We ran ωB97M-V//ωB97X-D3(BJ) on the gas-phase protolysis Ni(EtCp)2 + N2H4 → Ni(NH2NH)(EtCp) + EtCpH (EtCpH: 1-ethylcyclopentadiene) (remark: this method missed its lab check on transition metals' reaction enthalpies) and found that its heat of reaction ΔH at 298 K is 104.0 kJ/mol, its Gibbs free energy of reaction at 100 °C and 1 bar is 101.4 kJ/mol, its Gibbs free energy of reaction at 200 °C and 1 bar is 100.5 kJ/mol, its Gibbs free energy of reaction at 300 °C and 1 bar is 99.5 kJ/mol and its Gibbs free energy of reaction at 400 °C and 1 bar is 98.5 kJ/mol. We ran PW6B95-D3(BJ)//ωB97X-D3(BJ) on the gas-phase ligand exchange AlH(CH3)2 + SiCl(CH3)3 → AlH(CH3)Cl + Si(CH3)4 (remark: not checked against measurements) and found that its heat of reaction ΔH at 298 K is -55.1 kJ/mol. We ran r2SCAN-D4//ωB97X-D3(BJ) on the gas-phase ligand exchange MoH(O)2Cl + SiH4 → MoH2(O)2 + SiH3Cl (remark: not checked against measurements) and found that its heat of reaction ΔH at 298 K is 72.3 kJ/mol. When the insertion channel of the gas-phase SiHCl + RhCl3 reaction leading to Rh(SiHCl2)Cl2 is calculated with PBE0-D3(BJ)//ωB97X-D3(BJ) (remark: the same calculation in ωB97M-V missed its lab check on transition metals' reaction enthalpies; a ground state's spin is unsure), the heat of reaction ΔH at 298 K is -382.0 kJ/mol.